First-principles data

We ran r2SCAN on the (100) surface plane of CsCl-type HgLa in Pm-3m, cubic (outermost layer half a layer of Hg, subsurface La) and found that its surface energy is 0.99 J/m².